Computed values

PET-OMat-S (machine-learned potential) gives ordered BeSiAs0.5P1.5 (#5) a volume of 17.4 Å³ per atom.

r2SCAN gives Al2Ga3InSb6 (#21) a lowest optical phonon at the zone centre (negative if imaginary) of 51.51 cm⁻¹, a mean lattice thermal conductivity at 300 K of 19.28 W/(m K) and a mean lattice thermal conductivity at 300 K with a single isotope of each element of 19.50 W/(m K).